Calculated properties

When the reaction N(surface) + 3 HCl(g) → 3 Cl(surface) + NH3(g) on formerly bare AlN(10-10) after exchanging 4.3 N per nm² for Cl at 3 Cl per N (0.93 nm² cell) is calculated with rev-vdW-DF2//r²SCAN+rVV10 (remark: not checked against measurements; a rebuilt layer, which a real surface needn't reach), the mean reaction energy (from zero up to this coverage) is -3.42 eV and the mean reaction energy (from 3.2 per nm² up to this coverage) is -1.73 eV.
We ran rev-vdW-DF2//r²SCAN+rVV10 on the reaction HI(g) → I(surface) + 1/2 H2(g) on initially bare Cu(100), after adsorbing 3.9 I per nm² (1.01 nm² cell) (remark: r2SCAN+rVV10 missed its lab check) and found that its mean reaction energy (from zero up to this coverage) is -1.94 eV.
We ran HSE06//r²SCAN+rVV10 on the reaction F(g) → F(surface) on monolayer MoS2, after adsorbing 1.4 F per nm² (1.40 nm² cell) (remark: not checked against measurements) and found that its mean reaction energy (from zero up to this coverage) is -1.49 eV.
We ran rev-vdW-DF2//r²SCAN+rVV10 on the reaction OH(surface) + 1/2 F2(g) → F(surface) + 1/2 O2(g) + 1/2 H2(g) on α-quartz SiO2(0001) surface bearing 9.7 geminal silanols per nm², with 9.7 OH per nm² then replaced by F (1.44 nm² cell) (remark: not checked against measurements) and found that its mean reaction energy (from zero up to this coverage) is -0.46 eV.